Simulation summary

ZnCd3Mg2S6 (space group P2/m, #10) by r2SCAN => E_form -1.0 eV atom⁻¹
Sc3BiO6 (space group R-3, #148) by rSCAN => mean atomic volume 14 Å³/atom